Simulation summary

Hf2CN (space group No. 166), neutral C-on-N antisite defect, 28-atom cell, chemical potentials of the pure elements by DFT-PBEsol => ΔE_f 1.93 eV
half-Heusler MgCuBi, Te dopant on a Bi site, 1-in-8 replacement by DFT-PBE => average DOS within approximately ±0.4 eV of the Fermi level 0.239 states/eV per atom
Si-I, (001) facet, H-terminated 16.3 Å slab by MACE-MPA-0 (machine-learned potential) => E_surf with the bulk solid and H2 molecules as reference states 0.525 J/m^2
Ru-Ir-Co compound RuIrCo3 (space group No. 107), (110) facet, slab thickness = 7.4 Å by DFT-r2SCAN => net magnetic moment μ 1.34 Bohr magnetons per atom
TiMo3N4 (titanium molybdenum nitride) (space group No. 187), neutral vacant Mo site (site 2 of 2), 32-atom cell, chemical potentials of the pure elements by DFT-PBE => ΔE_f 0.99 eV
Y3Ti3Al2C2 (yttrium titanium aluminum carbide) (space group No. 35), Zn dopant on an Al site (12-fold site), 1-in-6 replacement by DFT-r2SCAN => average DOS within approximately ±0.4 eV of the Fermi level 0.618 states/eV per atom
Sb2Ge3O9 (space group P63/m) by r²SCAN+rVV10 => m_h* (harmonic average over directions) 1.508 m_e
Ta8C5 (space group R-3m) by DFT-PBE => average DOS within approximately ±0.4 eV of the Fermi level 0.434 states/eV per atom